Computed values

TiCoCu [Cmcm] by r²SCAN -> mean spins by Hirshfeld partitioning (Co) 0.96 μB
YMo2Fe2 [I4/mmm] by r²SCAN (remark: The state that began with all its spins parallel has lost its moments, and lies 16 meV per spin above this order in r2SCAN, which is far less than parallel spins do in the model. So its spins don't follow the model, and none of these values can be relied on) -> mean spins by Hirshfeld partitioning (Fe) 1.20 μB
TaVSb4 [Cm] by r²SCAN (remark: The state that began with all its spins parallel has lost its moments, and lies 0.41 meV per spin above this order in r2SCAN, which is far less than parallel spins do in the model. So its spins don't follow the model, and none of these values can be relied on) -> mean spins by Hirshfeld partitioning (V) 0.57 μB
V6FePt [Pm-3] by r²SCAN -> mean spins by Hirshfeld partitioning (Fe) 1.95 μB
MnSiB [P21/m] by r²SCAN (remark: The state that began with all its spins parallel has lost its moments, and lies 3.5 meV per spin above this order in r2SCAN, which is far less than parallel spins do in the model. So its spins don't follow the model, and none of these values can be relied on) -> mean spins by Hirshfeld partitioning (Mn) 0.64 μB
HfZrCoCu [Amm2] by r²SCAN -> mean spins by Hirshfeld partitioning (Co) 0.99 μB
Sc5Co2In2Ga [P4/mbm] by r²SCAN -> mean spins by Hirshfeld partitioning (Co) 0.65 μB
SrY3Fe [Pm-3m] by r²SCAN -> mean spins by Hirshfeld partitioning (Fe) 1.42 μB
Zr6CrIn2 [P-62m] by r²SCAN -> mean spins by Hirshfeld partitioning (Cr) 2.73 μB
Hf4FeP [P4/mcc] by r²SCAN -> mean spins by Hirshfeld partitioning (Fe) 1.78 μB
VNi6Pt [P-6m2] by r²SCAN -> mean spins by Hirshfeld partitioning (V) 1.08 μB
Sc6FeBi2 [P-62m] by r²SCAN -> mean spins by Hirshfeld partitioning (Fe) 2.21 μB
Ti2MoFe [P4/mmm] by r²SCAN -> mean spins by Hirshfeld partitioning (Fe) 1.96 μB
Ti2CrRh [P4/mmm] by r²SCAN -> mean spins by Hirshfeld partitioning (Cr) 1.65 μB
HfTaMn [Imma] by r²SCAN -> mean spins by Hirshfeld partitioning (Mn) 1.94 μB
Zr4FeRu3 [P4/mmm] by r²SCAN -> mean spins by Hirshfeld partitioning (Fe) 1.33 μB